Benchmark for zinc-blende HgSe (F-43m)

Lattice thermal conductivity at 300 K. Calculations give 1.492 W/(m K) with PBEsol. Measurements give 0.01 W/(cm K), or 1 W/(m K) (thermal conductivity, 300 K, lattice part).